DFT results

crystal & symmetry & system & method & remark & result \\
\hline
cobalt cluster (n = 4) on a bare monoclinic-phase HfO$_{2}$($\bar{1}$11) substrate & - & prior to any reaction with the substrate & PBEsol & the same calculation in r2SCAN+rVV10 missed its lab check & energy of the heaped or upright form less the flat-lying form -0.12 eV \\
gaseous NbF2Cl3 & - & name: trichlorodifluoroniobium & r2SCAN-D4//ωB97X-D3(BJ) & not checked against measurements & vertical ionization energy 11.60 eV; adiabatic ionization energy 10.49 eV; vertical electron affinity 1.65 eV; adiabatic electron affinity 2.77 eV; anion vertical detachment energy 3.07 eV \\
Mo & Im$\bar{3}$m, cubic & substitutional tin dopant & LAK + defect scattering theory & - & residual resistivity in the dilute limit 7.63 μΩ cm per at.% \\
Al + Hf system (two neutral atoms in free space) & - & lowest state found, referenced to the free atoms & scalar-relativistic r2SCAN & not checked against measurements; lacks spin-orbit coupling, which matters here & interaction energy (0.9 Å apart) 173.3 eV; interaction energy (1 Å apart) 113.5 eV; interaction energy (1.1 Å apart) 74.54 eV; interaction energy (1.2 Å apart) 48.65 eV; interaction energy (1.3 Å apart) 31.88 eV; interaction energy (1.4 Å apart) 20.91 eV \\
the gas-phase reaction CH2CCO → CH2C + CO & - & - & rev-vdW-DF2//PBE0-D3(BJ) & not checked against measurements & reaction enthalpy at 298 K 232.4 kJ/mol \\
α-cristobalite SiO$_{2}$(101) with single silanols (one OH per surface Si) at 4.9 per nm² & - & reaction O-MoCl4* + HCOOH → O-MoCl3(O2CH)* + HCl (co-reactant's ligand exchange; following O-H* + MoCl5 → O-MoCl4* + HCl; the grafted Mo is bonded to one O of the surface), 1.63 nm² slab cell & HSE06-D3(BJ)//r2SCAN+rVV10 with a CCSD(T) cluster correction & not checked against measurements & adsorption energy before reaction (negative if bound) -0.88 eV; reaction energy (from the separated reactants to the adsorbed products, before desorption) -0.17 eV \\
freestanding ZrO$_{2}$ thin film with (111) surfaces and 4 cation layers derived from the cubic P$\bar{4}$3m structure & - & both faces clean, not allowed to lower its symmetry & r2SCAN+rVV10 & not checked against measurements; keeps its phase only while its symmetry is held & mean bond length of O bound to 3 cations (at the face with the higher vacuum level) 2.23 Å; mean Bader charge of O bound to 3 cations (at the face with the higher vacuum level) -1.35 e; mean bond length of O bound to 4 cations (at the face with the higher vacuum level) 2.20 Å; mean Bader charge of O bound to 4 cations (at the face with the higher vacuum level) -1.34 e \\
gaseous Si(iPr)3 & - & name: triisopropylsilicon & ωB97X-D3(BJ) & - & Hirshfeld charge on the Si atom 0.26 e; Hirshfeld charge on each isopropyl ligand -0.08 e; Hirshfeld spin population on the Si atom 0.72; Hirshfeld spin population on each isopropyl ligand 0.09 \\
a free-standing (111) film of 5 cation layers cut from polar orthorhombic (Pca21) Hf0.5Zr0.5O2 & - & polar axis c, Hf and Zr in alternate planes, 1×2 cell, with 1 × (O²⁻ added on the positive face and O²⁻ taken off on the negative face) per 91 Å² cell & r2SCAN+rVV10 & not checked against measurements & spacing between cation layers 1 and 2 (counted from the polarization's positive face) 2.998 Å; spacing between cation layers 2 and 3 (counted from the polarization's positive face) 2.937 Å; spacing between cation layers 3 and 4 (counted from the polarization's positive face) 2.950 Å; spacing between cation layers 4 and 5 (counted from the polarization's positive face) 2.948 Å \\
H-terminated Si(110) (apart from the reaction site) & - & band of the Si-Si stretch of SiH3 bonded to Si (mixed with the motion of the slab's own bonds; one mode per cell) at the reacting site before the step SiH3* → SiH* + H2(g) (at two bonded surface atoms (Si-SiH3 and Si-H)), lateral cell size 1.3 nm² & rev-vdW-DF2 & - & mean length of the stretching bonds 2.369 Å \\
LaSi$_{2}$ & I4$_{1}$/amd, tetragonal & La-rich by 0.2 at.% & PBEsol + transition-state theory with r2SCAN vibrations & the same calculation in r2SCAN missed its lab check on diffusion in compounds; leaves out a mechanism that could be faster; a lower path may exist & Arrhenius activation energy at 300 °C of the net-transport (not tracer) diffusivity of La (in the basal plane) 3.16 eV; log10 of the net-transport (not tracer) diffusivity of La in cm²/s at 100 °C (in the basal plane) -49.8; log10 of the net-transport (not tracer) diffusivity of La in cm²/s at 300 °C (in the basal plane) -35.0; log10 of the net-transport (not tracer) diffusivity of La in cm²/s at 400 °C (in the basal plane) -30.8 \\
Ir & Fm-3m & in compression along [100], other stresses relaxed & PBEsol & - & true compressive stress (at 0.8% compressive strain) 4.02 GPa; true compressive stress (at 2% compressive strain) 10.2 GPa; true compressive stress (at 4% compressive strain) 21.0 GPa; true compressive stress (at 6% compressive strain) 31.3 GPa; true compressive stress (at 8% compressive strain) 40.9 GPa \\
the gas-phase ion-pair formation e⁻ + MnMe2 → MnMe⁺ + CH3⁻ + e⁻ & - & - & ωB97M-V//ωB97X-D3(BJ) & not checked against measurements & thermochemical threshold energy at 0 K 9.37 eV \\
YSi & Cmcm, orthorhombic & Si–vacancy pair on the Y sublattice & PBEsol & not checked against measurements & binding energy (positive if they attract) (Y vacancy and Si on Y's site) 0.28 eV \\
surface-bound CH$_{2}$N on (10$\bar{1}$1)-oriented hexagonal MoSi$_{2}$ with silicon termination & - & - & rev-vdW-DF2 & - & net Bader charge on the adsorbate -2.02 e; work function change on adsorption (one adsorbate per 1.07 nm²) -0.27 eV; highest harmonic wavenumber of the adsorbate 2958 cm-1 \\
hydroxylated wurtzite ZnO(0001) (5.6 bridging OH/nm²) & - & (dimethylamino)trimethylsilane adsorbed, 1.08 nm² slab cell, gas phase at 10 Pa & transition-state theory on ωB97M-V//r2SCAN+rVV10 & not checked against measurements; includes a rearrangement of the surface; the polar slab has an unscreened field & log10 of the equilibrium fractional coverage by the intact molecule, ignoring reactions (250 °C) -6.3 \\
decomposition of adsorbed CHCHCH to adsorbed C$_{2}$H$_{2}$ and adsorbed CH on the Cu(111) surface & - & - & harmonic transition-state theory on rev-vdW-DF2 & this method missed its lab check on barriers & log10 of the forward rate constant in s⁻¹ (200 °C) -3.8; log10 of the forward rate constant in s⁻¹ (300 °C) -0.8; log10 of the forward rate constant in s⁻¹ (400 °C) 1.2; log10 of the backward rate constant in s⁻¹ (300 °C, per site at unit coverages) 7.0 \\
the intermediate in the aqueous oxidation of the Si-Ge bond of SiH2(GeH3)-GeH3 (a cluster model of SiGe) by H2O2 & - & 3 further explicit waters, etchant at 1 mol/L, multistep oxidation; at this point: adduct & ωB97M-V/SMD//B3LYP-D4 & - & Si-Ge Wiberg bond order (bond to the leaving group) 0.94; intrinsic atomic orbital charge on the central Si 0.42 e; intrinsic atomic orbital charge on the leaving Ge 0.18 e; Si-O Wiberg bond order (new bond) 0.26 \\
dissociation of adsorbed CH$_{3}$C(CH$_{2}$)NC(CH$_{3}$)NCCH$_{2}$ into adsorbed CH$_{2}$C(CH$_{2}$)NC(CH$_{3}$)NCCH$_{2}$ and an adsorbed H atom on Ni-terminated δ-Ni$_{2}$Si(100) (axes b < a < c) & - & - & RPBE//rev-vdW-DF2 & - & activation barrier from the adsorbed reactant 0.87 eV; energy of the transition state relative to the gas-phase reactant -0.56 eV \\
regular network Hf-O bond near the interface of a-InGaZn$_{4}$O$_{7}$ with an a-HfO$_{2}$ overlayer & - & 0.9 Å into the amorphous HfO2 from interface 1, total charge 0, reaction: Hf-O + H2 → Hf-H + H-O & r²SCAN & one path at one site in one model; an end point may not be fully relaxed; not checked against measurements & energy of the final state relative to the neutral site alone and H2 in the gas 1.56 eV \\
polar orthorhombic (Pca21) ZrO2 with Sc on 6.25% of the cation sites and Nb on 6.25% of the cation sites & - & stress-free, one quasi-random Zr28Sc2Nb2O64 cell & HSE06 & not checked against measurements & computed band gap (counting any defect levels) 4.81 eV \\
H-terminated 4H-SiC(0001) (one H per surface Si atom) & - & band of the symmetric Mo-O stretch of O bonded to Mo (one mode per cell) at the reacting site after the step Si-H* + MoO2Cl2 → Si-MoO2Cl* + HCl, lateral cell size 1.0 nm² & PBEsol & the product may have lower forms & harmonic wavenumber 1012 cm-1 \\
near-interface Si dangling bond with two Si and one O back-bonds at SiO$_{2}$ on Si-strained Si$_{0.75}$Ge$_{0.25}$(001) & - & 0.7 Å into the Si0.75Ge0.25 from interface 2, total charge +1, reaction: Si-H → bare Si + H in a nearby bond & r²SCAN & one path at one site in one model; the same calculation in HSE06 missed its lab check & reverse barrier 0.71 eV \\
a-TiO$_{2}$ (4.1 OH/nm²) & - & reaction MoCl5 → MoCl4* + Cl* at a full inhibitor layer of bis(dimethylamino)dimethylsilane (bound by SiMe2(NMe2)2 + H* → SiC4H12N* + C2H7N; 2.0 per nm²), lateral cell area: 1.46 nm² & r2SCAN+rVV10 & not checked against measurements; one patch of a glass that a learned potential made; the adsorbed precursor is ionized, so this holds only at about one per cell & activation barrier (from the adsorbed state) 0.27 eV \\
dissociative (e,2e) reaction of gas-phase RuOI leading to neutral RuO and the I⁺ ion & - & - & r2SCAN-D4//ωB97X-D3(BJ) & not checked against measurements; includes a large, rough spin-orbit shift; a ground state's spin is unsure & thermochemical threshold energy at 0 K 13.00 eV \\
borosilicate glass with four B to 15 Si (modelled as Si30B8O72) & - & reaction B-O + NH3 → B-NH2 + H-O of one molecule with one B-O bond, at one 1.36 Å bond picked for a low transition state, with the attacked B bonded to 3 O, and the leaving O to 1 B and 1 Si at an angle of 141° to the bond & r2SCAN on r2SCAN+rVV10 geometries & not checked against measurements; the glass is a bond-switching model & energy of the molecule beside the bond before it reacts (relative to the free gas and the empty glass) -0.83 eV \\
an isolated pair of neutral H and Li atoms & - & lowest electronic state found, relative to the separate atoms & scalar-relativistic LDA & not checked against measurements & interaction energy (0.25 Å apart) 65.12 eV; interaction energy (0.3 Å apart) 47.64 eV; interaction energy (0.35 Å apart) 36.40 eV; interaction energy (0.4 Å apart) 28.58 eV; interaction energy (0.45 Å apart) 22.72 eV; interaction energy (0.5 Å apart) 18.07 eV \\
alpha-Al$_{2}$O$_{3}$ & - & rhodium interstitial defect, total spin moment of 1 μB in the 0 charge state and 0 μB in the -1 charge state & HSE06 & - & mass-weighted displacement ΔQ between the charge states (0/-1) 8.75 amu^½ Å; largest displacement of an atom between the charge states (0/-1) 0.70 Å \\
amorphous phase of InGaZnO$_{4}$ (270 K/ps quench) & - & Ga atom (bonded to 4 O; 3.80 Å from the defect) at an O vacancy holding two H (charge +2; as one H on metal and a hydroxyl; the missing O was bonded to 2 In, 1 Ga and 1 Zn; nearest metals Ga at 1.7 Å, Zn at 2.2 Å, In at 2.3 Å, In at 2.3 Å and In at 3.7 Å) & r²SCAN & not checked against measurements; a learned potential made the glass; without the cell's charged background, about 0.2 eV higher per unit of positive charge; with the core hole its sign may differ & initial-state Ga 1s binding-energy shift (relative to its element's mean in the defect-free film) 0.21 eV; initial-state Ga 1s binding-energy shift (relative to the same atom without the defect) 0.29 eV \\
bare Ru(0001) & - & MoO2Cl2 adsorbed on a full inhibitor layer of trimethoxy(propyl)silane (bound by Si(nPr)(OMe)3 → SiC6H15O3* + ½ H2; 1.9 per nm²), 1.57 nm² cell & optB88-vdW//r2SCAN+rVV10 & not checked against measurements; it binds more strongly between the inhibitors; the adsorbed precursor is ionized, so this holds only at about one per cell & molecular adsorption energy (negative if bound) -1.02 eV \\
gaseous YBr2(NH2) & - & name: amidodibromoyttrium & PBE0-D3(BJ)//ωB97X-D3(BJ) & not checked against measurements & vertical ionization energy 9.61 eV; adiabatic ionization energy 8.88 eV; vertical electron affinity 1.00 eV; adiabatic electron affinity 1.12 eV; anion vertical detachment energy 1.28 eV \\
reaction Rh(hfac)(CO)2(g) + 1/2 Si2H6(g) → Rh(s) + SiH3OC(CF3)(CHC(CF3)(O))(g) + 2 CO(g) & - & hfac: hexafluoroacetylacetonate & rev-vdW-DF2 & this method missed its lab check, putting depositions too far uphill & electronic reaction energy 0.88 eV; reaction free energy with each gas at 1 bar (200 °C) -0.28 eV; reaction free energy with each gas at 1 bar (300 °C) -0.51 eV; reaction free energy with each gas at 1 bar (400 °C) -0.73 eV \\